Computed values

CuAl2-type Ta$_{2}$Ni [I4/mcm], -2% biaxial strain parallel to (100) by DFT (PBEsol) => lowest zone-center optical phonon frequency (negative if imaginary) 85.05 cm⁻¹
wolframite InTaO4 [P2/c], +1% biaxial strain in the (001) plane by HSE06 hybrid DFT => lowest zone-center optical phonon frequency (negative if imaginary) 107.2 cm⁻¹
AgPt [P4/nmm], using the RuPt cell parameters by HSE12 => lowest zone-center optical phonon frequency (negative if imaginary) 108.0 cm⁻¹
MgCd$_{2}$ZnS$_{4}$ [R3m] by SevenNet-0 (machine-learned potential) => lowest zone-center optical phonon frequency (negative if imaginary) 36.46 cm⁻¹
Zr$_{2}$Zn$_{2}$Sn [Cmmm] by DFT (PBEsol) => lowest zone-center optical phonon frequency (negative if imaginary) 92.23 cm⁻¹, λ$_{ep}$ 0.273, electronic mean free path ℓ at room temperature 6.045 nm
CdAl$_{2}$O$_{4}$ [P-42m] by r2SCAN meta-GGA => lowest zone-center optical phonon frequency (negative if imaginary) 111.8 cm⁻¹
LT-TiPtGe, uniaxial [001] strain of +1% by PET-OMat-S (machine-learned potential) => lowest zone-center optical phonon frequency (negative if imaginary) 187.3 cm⁻¹
Cu$_{2}$GaAlSeS$_{3}$ [P1] by r2SCAN meta-GGA => lowest zone-center optical phonon frequency (negative if imaginary) 75.36 cm⁻¹
PtZr2S3Se3 [P3m1] by MACE-MPA-0+D3(BJ) (machine-learned potential) => lowest zone-center optical phonon frequency (negative if imaginary) 20.76 cm⁻¹
MgCd$_{2}$ZnO$_{4}$ [R3m], sheared by +1.8% between the [0001] and [11-20] axes by MACE-MPA-0 (machine-learned potential) => lowest zone-center optical phonon frequency (negative if imaginary) 31.53 cm⁻¹
VFe$_{2}$Cu [I-4m2], using the VCuPd$_{2}$ cell parameters by r2SCAN meta-GGA (remark: doubtful) => lowest zone-center optical phonon frequency (negative if imaginary) 140.6 cm⁻¹
HfTiSi [P4/nmm], ε = +2.4% along [110], all other strain components zero by MACE-MPA-0 (machine-learned potential) => lowest zone-center optical phonon frequency (negative if imaginary) 88.25 cm⁻¹
Ga$_{2}$InN$_{2}$Sb [Cm] by PET-OMat-S (machine-learned potential) => lowest zone-center optical phonon frequency (negative if imaginary) 78.17 cm⁻¹
Sn$_{3}$TaC [Pm-3m] by LDA+SOC => lowest zone-center optical phonon frequency (negative if imaginary) -34.37 cm⁻¹
Sc$_{2}$S$_{2}$Te [P-3m1] by r2SCAN meta-GGA => lowest zone-center optical phonon frequency (negative if imaginary) 76.37 cm⁻¹, average lattice thermal conductivity at room temperature 1.707 W/(m K), κ$_{L}$ perpendicular to c at room temperature 1.608 W/(m K), c-axis component of the lattice thermal conductivity tensor at room temperature 1.904 W/(m K), κ$_{l}$,avg (300 K, no isotope scattering) 1.714 W/(m K)
MgTaIrZn [F-43m] by HSE06 hybrid DFT => lowest zone-center optical phonon frequency (negative if imaginary) 112.9 cm⁻¹
ZrMo2Si6 [C222] by PET-MAD-S 1.6 (machine-learned potential) => lowest zone-center optical phonon frequency (negative if imaginary) 165.1 cm⁻¹
CaFeO2 [P4/mmm] by r2SCAN meta-GGA => lowest zone-center optical phonon frequency (negative if imaginary) 196.7 cm⁻¹
Ga$_{3}$BSb$_{4}$ [P-4m2] by DFT-LDA => lowest zone-center optical phonon frequency (negative if imaginary) 45.42 cm⁻¹
BaCuBiTe$_{3}$ [P2$_{1}$/m] by PET-OMat-S (machine-learned potential) => lowest zone-center optical phonon frequency (negative if imaginary) 26.51 cm⁻¹, average lattice thermal conductivity at room temperature 0.490 W/(m K), κ$_{l}$,avg (300 K, no isotope scattering) 0.490 W/(m K)
H$_{3}$OI [R3m], using the H$_{3}$OBr cell parameters by r2SCAN+D3(BJ) => lowest zone-center optical phonon frequency (negative if imaginary) 196.9 cm⁻¹
Cu$_{3}$VS$_{3}$Te [R3m] by PET-OMAD-S (machine-learned potential) => lowest zone-center optical phonon frequency (negative if imaginary) 81.09 cm⁻¹
KAlTe$_{2}$ [C2/c] by DFT (PBEsol) => lowest zone-center optical phonon frequency (negative if imaginary) 14.04 cm⁻¹, one-third of the trace of the high-frequency dielectric tensor 5.482, zero-frequency electronic refractive index (directional average) 2.341
BiSeBr [P6$_{3}$mc], +2.25% (0001) biaxial strain, out-of-plane dimension fixed by DFT-LDA => lowest zone-center optical phonon frequency (negative if imaginary) 19.19 cm⁻¹
Al$_{3}$Ga$_{2}$PAs$_{4}$ [Imm2], pressure: 0.5 GPa by HSE06 hybrid DFT => lowest zone-center optical phonon frequency (negative if imaginary) 70.74 cm⁻¹
YLu$_{3}$Sb$_{2}$Se$_{2}$ [Cm] by DFT (PBEsol) => lowest zone-center optical phonon frequency (negative if imaginary) 63.53 cm⁻¹
TaNbAsP [Pc], +1.5% biaxial strain in the (010) plane, other dimensions held by DFT (PBEsol) => lowest zone-center optical phonon frequency (negative if imaginary) 113.6 cm⁻¹
CaLa$_{2}$ZrO$_{6}$ [R3], using the SrLa$_{2}$ZrO$_{6}$ cell parameters by DFT (PBEsol) => lowest zone-center optical phonon frequency (negative if imaginary) 109.1 cm⁻¹, one-third of the trace of the high-frequency dielectric tensor 4.463, zero-frequency electronic refractive index (directional average) 2.113, n$_{e}$ − n$_{o}$ -0.052
Li$_{6}$S$_{2}$Se [I4/mmm] by DFT (PBEsol) => lowest zone-center optical phonon frequency (negative if imaginary) 118.0 cm⁻¹, one-third of the trace of the high-frequency dielectric tensor 4.119, zero-frequency electronic refractive index (directional average) 2.030, n$_{e}$ − n$_{o}$ 0.000
Zr$_{3}$RhPd$_{2}$Al$_{3}$ [P-62m] by DFT (PBEsol) => lowest zone-center optical phonon frequency (negative if imaginary) 109.5 cm⁻¹
FeVF$_{6}$ [Fm-3m], using the FeNbF$_{6}$ cell parameters by r2SCAN meta-GGA (remark: doubtful: the cells may be in different spin or electronic states, so their differences needn't come from the stated change) => lowest zone-center optical phonon frequency (negative if imaginary) -957.1 cm⁻¹
CuMnAs [P4/nmm], -3% biaxial strain parallel to (001) by CHGNet 0.3.0 (machine-learned potential) (remark: not the ground state) => lowest zone-center optical phonon frequency (negative if imaginary) 44.40 cm⁻¹